First-principles data

## hydroxylated α-cristobalite SiO₂(101) (single silanols, 4.9 OH/nm²), band of the Mo-O stretch of O bonded to Mo (one mode per cell) at the reacting site after the step O-MoOCl3* + NH3 → O-MoOCl2(NH2)* + HCl (earlier: MoOCl4 binds at O-H and loses Cl as HCl), cell covering 1.6 square nanometres
DFT (PBEsol) results
remark: such values missed their lab check in r2SCAN+rVV10; the product may have lower forms
harmonic wavenumber: 1047 cm-1